First-principles data

## Ca2 In1 Pt2 (#15), (1 0 0) slab, 19.3 Å thick film
optB88-vdW results
density of states within about 0.2 eV of the Fermi level: 0.443 states/eV per atom

## Pd1 Pt1 Sc1 Zr1 (#216), (1 1 0) slab, 4.6 Å thick film
r²SCAN results
density of states within about 0.2 eV of the Fermi level: 0.809 states/eV per atom

## Ni2 Se3 Sn1 (#164), (0001) slab, 15.2 Å thick film
WC results
density of states within about 0.2 eV of the Fermi level: 0.589 states/eV per atom

## Ag1 Al1 Cu1 Ti1 (#99), (1 1 0) slab, 4.0 Å thick film
PBEsol results
density of states within about 0.2 eV of the Fermi level: 1.064 states/eV per atom

## Al5 Ni1 Pt2 Ru2 (#123), (1 1 0) slab, 6.4 Å thick film
optPBE-vdW results
remark: doubtful
density of states within about 0.2 eV of the Fermi level: 0.449 states/eV per atom

## Ag1 Au2 Ca4 Pd1 (#166), (11$\bar{2}$0) slab, 12.6 Å thick film
r²SCAN results
density of states within about 0.2 eV of the Fermi level: 0.629 states/eV per atom

## La3 Ni1 Pd2 Sn3 (#189), (10$\bar{1}$0) slab, 13.1 Å thick film
r²SCAN+rVV10 results
density of states within about 0.2 eV of the Fermi level: 0.472 states/eV per atom

## Pt3 Ti2 Zn1 (#12), (1 0 0) slab, 8.2 Å thick film
PBEsol results
density of states within about 0.2 eV of the Fermi level: 0.747 states/eV per atom
spin polarisation near the Fermi level: 12.98 %
largest spin moment on one atom: 0.252 μB

## HfTiGe (P-62m), (10-10) surface, 18.2 Å film
HSE06 results
density of states within about 0.2 eV of the Fermi level: 0.499 states/eV per atom

## Fe1 Nb2 S6 (#12), atomically thin sheet, layer number N = 1
r²SCAN+rVV10 results
density of states within about 0.2 eV of the Fermi level: 0.179 states/eV per atom
spin polarisation near the Fermi level: -12.52 %
largest spin moment on one atom: 2.537 μB

## Ca1 Mg1 Y1 Zn1 (#216), (1 1 0) slab, 5.2 Å thick film
r²SCAN results
density of states within about 0.2 eV of the Fermi level: 0.617 states/eV per atom

## BaPt2Sb2 (C2/m), (110) surface, 9.5 Å film
r²SCAN+rVV10+SOC results
density of states within about 0.2 eV of the Fermi level: 0.499 states/eV per atom

## TaPt2Si3 (Pmc21), (110) surface, 10.0 Å film
r²SCAN+SOC results
density of states within about 0.2 eV of the Fermi level: 0.379 states/eV per atom

## Rh1 Sn4 (#68)
PBEsol results
density of states within about 0.2 eV of the Fermi level: 0.394 states/eV per atom

## Ir2 Si2 Sr1 (#129), (1 0 0) slab, 4.1 Å thick film
PBEsol results
remark: doubtful
density of states within about 0.2 eV of the Fermi level: 0.371 states/eV per atom

## In1 Pt1 Zr1 (#216), (1 1 0) slab, 9.0 Å thick film
r²SCAN results
density of states within about 0.2 eV of the Fermi level: 1.039 states/eV per atom

## Ca2 Si2 Sr1 Zn2 (#166), (11$\bar{2}$0) slab, 4.2 Å thick film
HSE12s results
density of states within about 0.2 eV of the Fermi level: 0.654 states/eV per atom

## Cu1 Dy1 Si1 (#194)
HSE06 results
density of states within about 0.2 eV of the Fermi level: 0.239 states/eV per atom
spin polarisation near the Fermi level: 66.28 %
largest spin moment on one atom: 5.064 μB

## Sc5Si2Te2 (Cmce), (110) surface, 12.9 Å film
r²SCAN+SOC results
density of states within about 0.2 eV of the Fermi level: 0.958 states/eV per atom

## In2 Se1, slab cut parallel to the (001) plane, around 9 angstroms thick, outermost indium swapped out for lithium
PBEsol results
density of states within about 0.2 eV of the Fermi level: 0.116 states/eV per atom

## Fe1 Pd1 Rh1 Zn1 (#216), (1 1 0) slab, 4.2 Å thick film
HISS results
density of states within about 0.2 eV of the Fermi level: 0.259 states/eV per atom
spin polarisation near the Fermi level: -10.61 %
largest spin moment on one atom: 3.638 μB

## delta′-Ti$_{2}$N, (1 0 1) slab, 7.4 Å thick film
HSE06 results
density of states within about 0.2 eV of the Fermi level: 0.481 states/eV per atom

## Zr$_{2}$CS MAX phase, (11$\bar{2}$0) slab, 8.5 Å thick film
PBEsol results
density of states within about 0.2 eV of the Fermi level: 0.471 states/eV per atom

## Ge1 La4 P2 (#63), (0 1 0) slab, 13.7 Å thick film
vdW-DF3-opt2 results
density of states within about 0.2 eV of the Fermi level: 0.711 states/eV per atom